Calculated properties

With optB88-vdW on rev-vdW-DF2 geometries, we obtain for an ordered monolayer of the phosphonic acid C6H7O3P (R-PO(OH)2 → RPO3H* + ½ H2, R = phenyl) on bare Pt(111) substrate (molecules packed at 5 per nm², 2 to a cell) (remark: this kind of calculation missed its lab check; such changes were mostly too negative; noisy by about 0.05 eV; includes a rearrangement of the surface) a change in work function on coating of -2.59 eV.

With harmonic transition-state theory on rev-vdW-DF2, we obtain for the loss of one I atom from adsorbed CH<sub>3</sub>CH<sub>2</sub>I to the Ru(0001) surface, leaving C<sub>2</sub>H<sub>5</sub>* and I*, at a CH<sub>2</sub>CHCHCH<sub>2</sub> precoverage of 2.0 per nm² (lateral cell area: 1.02 nm²) (remark: this method missed its lab check on clean surfaces' barriers; the barrier may be too low, as DFT didn't follow the whole path) a log10 of the forward rate constant in s⁻¹ (200 °C) of 11.7, a log10 of the forward rate constant in s⁻¹ (300 °C) of 12.0, a log10 of the forward rate constant in s⁻¹ (400 °C) of 12.3 and a log10 of the backward rate constant in s⁻¹ (300 °C, per site at unit coverages) of -2.3.

Calculations on the reaction F(g) → F(surface) on initially clean Ag(111) after adsorption of 6.9 F atoms per nm² (A = 0.86 nm² per surface cell) with RPBE//r2SCAN+rVV10 (remark: r2SCAN+rVV10 missed its lab check) yield a mean reaction energy (from zero up to this coverage) of -3.04 eV.

With r2SCAN ΔSCF on r2SCAN+rVV10 geometries, we obtain for a C atom (in C4F4; bonded to F and 2 C) of reacted hexafluorobutadiene (split into C4F4 (on Hf and O) and 2 × F (on Hf)) on clean (001)-oriented monoclinic HfO<sub>2</sub> surface (areal coverage of 0.95 per square nanometer) (remark: not checked against measurements; the surface is metastable, as it has a lower form; other products may be lower) an initial-state part of the C 1s shift (relative to C bonded to 2 C and F in gaseous C4F6) of 0.67 eV.

With ωB97M-V/SMD//B3LYP-D4 with 12 explicit outer waters, we obtain for the aqueous reduction [Cu(C<sub>3</sub>H<sub>4</sub>N<sub>2</sub>)<sub>3</sub>(H<sub>2</sub>O)<sub>2</sub>]²⁺ + e⁻ → [Cu(C<sub>3</sub>H<sub>4</sub>N<sub>2</sub>)<sub>3</sub>]⁺ + 2 H<sub>2</sub>O (ligand, in any protonation state: imidazole) (remark: the method's mean absolute error on like measurements is 0.19 V) a standard reduction potential vs SHE of 0.13 V.

Calculations on GaN, layered hexagonal, buckling suppressed by constraint, cation-site dopants Li (4.17%) and P (4.17%) (zero stress, one Ga<sub>44</sub>Li<sub>2</sub>P<sub>2</sub>N<sub>48</sub> special quasirandom structure (SQS)) with r2SCAN+rVV10 (remark: not checked against measurements) yield an energy relative to the wurtzite phase of 457.8 meV per formula unit.

Calculations on C on Ga's site with added H near the interface of Al2O3 on GaN(0001) (5.9 Å into the GaN from interface 1, the Ga face, (0001), of GaN against Al2O3) with hybrid DFT (HSE06) (remark: one site in one model; not checked against measurements) yield a binding energy (positive if bound) relative to interstitial H 5.1 Å into the GaN (Fermi level at the CBM of GaN) of 2.93 eV.

Calculations on a Cd<sub>Te</sub> center in paratellurite (O<sub>2</sub>Te) with DFT (r2SCAN) (remark: this charge state isn't settled) yield a distance from the Cd atom to its nearest neighbour, O (charge 0) of 2.17 Å, a displacement of the Cd atom from the lattice site (charge 0) of 0.13 Å, a distance from the Cd atom to its nearest neighbour, O (charge -2) of 2.19 Å and a displacement of the Cd atom from the lattice site (charge -2) of 0.02 Å.

With DD-RSH-CAM, we obtain for a K<sub>i</sub> center in rhombohedral O<sub>6</sub>Pb<sub>2</sub>TiZr (R3m) (remark: this charge state isn't settled) a distance from the K atom to its nearest neighbour, O (charge +1) of 2.37 Å, a distance from the K atom to its nearest neighbour, O (charge 0) of 2.39 Å and a distance from the K atom to its nearest neighbour, O (charge -3) of 2.52 Å.

With r2SCAN ΔSCF on r2SCAN+rVV10 geometries, we obtain for a surface O atom (bonded to H and Ga, and to Zr of the adsorbate; accepting an H bond from O; 0.6 Å below the adsorbate-free surface's top heavy atom) beside the adsorbed product of the step O-H* + Zr(NMe2)4 → O-Zr(NMe2)3* + HNMe2 on hydroxylated β-Ga<sub>2</sub>O<sub>3</sub>(010) at a terminal OH coverage of 5.8 nm⁻² and a bridging OH coverage of 5.8 nm⁻² (areal coverage of 0.73 per square nanometer) (remark: its lab check passed, but had no case like this; the product may have lower forms) a core-level O 1s binding energy (from the vacuum level of the adsorbate-free surface, calibrated to one measured line) of 536.34 eV, a core-level O 1s binding-energy shift (relative to the substrate's own line) of 0.60 eV, an initial-state part of the O 1s shift (relative to the substrate's own line) of 0.00 eV and a final-state (screening) part of the O 1s shift (relative to the substrate's own line) of 0.60 eV.

With rev-vdW-DF2, we obtain for CH<sub>2</sub>CH<sub>2</sub>I adsorbed on CO-precovered Ir(111) with 7.8 CO per nm² (lateral cell area: 1.03 nm²) (remark: this method missed its lab check on clean surfaces; the layer rearranges into a higher form than its reference, and a lower one may exist) a formation energy (against CH4(g), HI(g) and H2(g)) of 1.42 eV and a change in adsorption energy from the clean surface (positive if weaker) of 1.01 eV.

Calculations on a C atom (in C4F3; bonded to 2 C and F) of reacted hexafluorobutadiene (split into 3 × F (on La) and C4F3 (on La and O)) on pristine hexagonal La<sub>2</sub>O<sub>3</sub>(0001) (areal coverage of 0.83 per square nanometer) with HSE06 ΔSCF on r2SCAN+rVV10 geometries (remark: its lab check passed, but had no case like this; other products may be lower; a little less sure, as it converged slowly) yield a core-level C 1s binding energy (from the vacuum level of the adsorbate-free surface, calibrated to one measured line) of 292.51 eV.

Calculations on an ordered monolayer of the phosphonic acid C6H2F5O3P (R-PO(OH)2 → RPO3H* + H*, R = pentafluorophenyl, H* on a surface anion) on uncovered (110) surface of SnO<sub>2</sub> with the rutile structure with BEEF-vdW on rev-vdW-DF2 geometries (remark: not checked against measurements; sensitive to the slab's thickness; a small difference, which magnifies errors; at one density or more, protons moved, so the layer isn't quite the equation's product) yield a reaction energy per added molecule (on going from 1.86 to 2.33 per nm², negative if favourable) of -3.3 eV and a reaction energy per added molecule (on going from 2.33 to 3.11 per nm², negative if favourable) of -1.6 eV.

Calculations on C_Se + V_Se (same atomic plane) in a free-standing 2H-MoSe<sub>2</sub> ML with r2SCAN+rVV10 + spin-orbit coupling (remark: such values missed their lab check) yield a transition level above valence band (+1/0) of -0.30 eV, a transition level below conduction band (+1/0) of 1.76 eV, a transition level relative to the vacuum level (+1/0) of -5.78 eV, a transition level above valence band (0/-1) of 0.90 eV, a transition level below conduction band (0/-1) of 0.57 eV and a transition level relative to the vacuum level (0/-1) of -4.58 eV.

With DFT (PBEsol), we obtain for anatase-phase TiO<sub>2</sub> in which 1 Al and 1 V replace Ti atoms in a cell of 16 formula units (most stable of the arrangements considered, mechanically free, symmetry Pm) (remark: not checked against measurements) a lowest zone-center optical phonon (48-atom cell, no LO-TO splitting) of 62 cm-1 and a highest zone-center optical phonon (48-atom cell, no LO-TO splitting) of 833 cm-1.

Calculations on gaseous GeCl2(thf) (name: dichloro(tetrahydrofuran)germanium) with G0W0@ωB97X-D3(BJ)//ωB97X-D3(BJ) yield a binding energy of occupied level 7 (counted from the highest, with levels of like energy grouped) of 12.4 eV, a binding energy of occupied level 8 (counted from the highest, with levels of like energy grouped) of 13.1 eV, a binding energy of occupied level 9 (counted from the highest, with levels of like energy grouped) of 13.1 eV, a binding energy of occupied level 10 (counted from the highest, with levels of like energy grouped) of 13.5 eV, a binding energy of occupied level 11 (counted from the highest, with levels of like energy grouped) of 13.7 eV and a binding energy of occupied level 12 (counted from the highest, with levels of like energy grouped) of 15.0 eV.

With DFT (PBEsol), we obtain for an As<sub>i</sub> center in 4H-CSi (4H, charge state 0, 1 unpaired electron(s)) (remark: from a small supercell, whose images affect the defect strongly) a distance from As to Si (the 2 nearest Si) of 2.19 Å, a distance from As to Si (the 3rd nearest Si) of 2.20 Å and a distance from As to Si (the 4th nearest Si) of 2.22 Å.

Calculations on an In atom (bonded to 5 O; 3.80 Å from the defect) at interstitial H (charge -1; as H on metal; nearest metals Zn at 1.7 Å, In at 1.9 Å, Zn at 2.2 Å, In at 2.5 Å and Zn at 2.9 Å) in amorphous In-Zn oxide (In:Zn = 1:3) with DFT (r2SCAN) (remark: such values missed their lab check, which had only other elements; a learned potential made the glass; usually not the lowest form at this charge) yield a quadrupole coupling C_Q of ¹¹⁵In of 249 MHz and a field-gradient asymmetry η of 0.52.

Calculations on the aqueous cleavage of the Zr-O bond of ZrF3-OSi(OH)3 (a cluster model of a silicate of Zr) by water (3 further explicit waters, in pure water, hydrolysis) with PBE0-D3(BJ)/SMD//B3LYP-D4 (remark: this method missed its lab check; the metal has fewer neighbors than in many solids, so may react far more easily than its film; the metal may hold too few waters; ωB97M-V's barriers on metals are below measured ones; forms with a further bridge, which can be much lower, were left out) yield a Gibbs energy barrier at 25 °C (largest rise from the reactants or any minimum reached first) of 58.4 kJ/mol and a log10 of the Eyring rate per bond in s⁻¹ (25 °C, in pure water) of 2.6.

Calculations on the etch step SF6(g) → F (on 1 W) + SF5 (on 1 O) (SF6 breaking its S-F bond) on bare monoclinic WO3(001) (1.08 nm² cell) with transition-state theory on r2SCAN+rVV10 (remark: not checked against measurements; a lower path may exist) yield a log10 of the rate of crossing the barrier in s⁻¹ (from the gas at 1 Torr, per free site, 25 °C) of -33.7, a log10 of the rate of crossing the barrier in s⁻¹ (from the gas at 1 Torr, per free site, 250 °C) of -18.3, a log10 of the rate of crossing the barrier in s⁻¹ (from the gas at 1 Torr, per free site, 600 °C) of -9.9, a log10 of the rate constant of crossing the barrier in s⁻¹ (from the adsorbed state, 25 °C) of -30.5, a log10 of the rate constant of crossing the barrier in s⁻¹ (from the adsorbed state, 250 °C) of -12.1 and a log10 of the rate constant of crossing the barrier in s⁻¹ (from the adsorbed state, 600 °C) of -2.3.

With DFT (r2SCAN), we obtain for an O atom (bonded to 3 Ga; 3.58 Å from the defect) at an O vacancy (charge +2; the missing O was bonded to 3 Ga; nearest metals Ga at 2.0 Å, Ga at 2.2 Å, Ga at 2.2 Å, Ga at 3.1 Å and Ga at 3.6 Å) in amorphous Ga-Zn oxide (Ga:Zn = 5:1) (remark: such values missed their lab check; a learned potential made the glass; the sign means little, as η is near 1) a quadrupole coupling C_Q of ¹⁷O of -3.81 MHz and a field-gradient asymmetry η of 0.92.

Calculations on the insertion reaction SiH<sub>3</sub>N(CH<sub>3</sub>)<sub>2</sub> + GeH<sub>2</sub> → CH<sub>3</sub>N(CH<sub>3</sub>)SiH<sub>2</sub>GeH<sub>3</sub> in the gas phase with CCSD(T)//ωB97X-D3(BJ) yield a reaction enthalpy at 298 K of -176.9 kJ/mol.

With DFT (PBEsol), we obtain for the band of the Si-H stretch of SiH bonded to three Si (the highest in wavenumber of 3 such; one mode per cell) at the reacting site after the step Si-H* + Ir(acac)3 → Si-Ir(acac)2* + Hacac on Si(100)-(2×1)-H phase with all dimers doubly occupied as H–Si–Si–H (A<sub>cell</sub> = 1.2 nm²) (remark: the product may have lower forms) a mean length of the stretching bonds of 1.499 Å.

Calculations on a freestanding 2.93-nm-thick (010)-oriented thin film of orthorhombic Si<sub>2</sub>Ti (Cmcm) (slab of 21 atomic layers cleaved to leave Si 1.99 Å above the underlying Ti plane on each face) with DFT (r2SCAN) yield a relaxed interlayer spacing (layers 1 and 2 from the top) of 2.105 Å, a relaxed interlayer spacing (layers 2 and 3 from the top) of 0.451 Å and a relaxed interlayer spacing (layers 3 and 4 from the top) of 1.638 Å.

With r2SCAN on HSE06 geometries, we obtain for B on Si's site next to Ti on Hf's site in HfSiO4 (I41/amd) (charge 0, spin 1/2, about Cs symmetry, nucleus: B with 3 O at 1.40 Å, part of the defect, 2.27 Å from the atom with the most spin) (remark: a lower, rearranged state exists) a quadrupole coupling eQVzz/h of ¹¹B of 3.44 MHz and a net spin on the atom (in its Voronoi cell) of -0.003 electrons.

With DFT (r2SCAN), we obtain for an O atom (neighbours Ga at 1.93 Å (which has 4 O), Zn at 2.00 Å (4 O), Zn at 2.04 Å (4 O), Ga at 2.14 Å (4 O); 2.56 Å from the defect) at an O vacancy holding one H (charge +1; as H on metal; the missing O was bonded to 3 Ga; nearest metals Ga at 1.9 Å, Ga at 2.4 Å, Ga at 2.8 Å, Zn at 2.9 Å and Zn at 3.4 Å) in amorphous Ga-Zn mixed oxide with a molar Ga-to-Zn ratio of 1:1 (remark: such values missed their lab check; a learned potential made the glass) a quadrupole coupling C_Q of ¹⁷O of 1.88 MHz and a field-gradient asymmetry η of 0.30.

With DFT (r2SCAN), we obtain for substitutional Sb on the As site at the Ga-core undissociated 60° dislocation in cubic AsGa (F-43m) (Burgers vector 1/2⟨110⟩, line along ⟨110⟩, glide plane (111), core structure: glide set, with a 5/7 ring and a single period, one defect per 16.0 Å of line) (remark: this method missed its lab check in Si) a binding energy to the dislocation (positive if they attract, Fermi level 0.16 eV above the valence band) of 0.56 eV and a binding energy to the dislocation (positive if they attract, Fermi level 0.72 eV above the valence band) of 0.56 eV.

Calculations on the aqueous conversion of [WCl(OH)3(H2O)2] (distorted octahedral, triplet) to [WCl(OH)3(H2O)] (trigonal bipyramidal, triplet) (balanced by liquid water) with PBE0-D3(BJ)/SMD//B3LYP-D4 with no outer waters (remark: not checked against measurements) yield a standard Gibbs energy change at 25 °C of 6.8 kJ/mol.

Calculations on a Cl atom (bonded to Ti, and to Ti of the surface; one of 3 alike) of intact adsorbed TiCl4 on clean (101)-oriented anatase-type TiO<sub>2</sub> surface (areal coverage of 0.86 per square nanometer) with r2SCAN ΔSCF on r2SCAN+rVV10 geometries (remark: its lab check passed, but had no case like this) yield a core-level Cl 2p3/2 binding energy (from the vacuum level of the adsorbate-free surface, calibrated to one measured line) of 203.68 eV.

With r2SCAN+rVV10, we obtain for the band of the skeletal bend at C bonded to three C and Ru (mixed with the C-C stretch of CH2 bonded to two C; antisymmetric Ru-C stretch of CH bonded to two C and Ru; the lower in wavenumber of 2 such; one mode per cell) at the reacting site after the step N-H* + Ru(EtCp)(dmpd) → N-Ru(EtCp)* + Hdmpd (dmpd = 2,4-dimethylpentadienyl) on β-Si3N4(0001) with 6.0 NH2 and 6.0 NH per nm² (1.5 nm² cell) (remark: the product may have lower forms) a share of the named motion in the band of 24 %.

Calculations on wurtzite GaN with 25% Zn and 8.33% W on the cation sublattice (fully relaxed, one Ga<sub>32</sub>Zn<sub>12</sub>W<sub>4</sub>N<sub>48</sub> SQS, lowest unconstrained polarization switching pathway found for 48 f.u.) with DFT (r2SCAN) (remark: not checked against measurements) yield a switching barrier of 99.2 meV per formula unit.

Calculations on GaN(10-10), with one NH2 on each top Ga and one H on each top N, after adsorbing 6.1 HF per nm² (0.99 nm² cell) with r2SCAN+rVV10 (remark: from a provisional projection) yield a mean H-N ICOHP (added H bonded to 1 N) of -8.87 eV and a mean H-N bond order ICOBI (added H bonded to 1 N) of 0.85.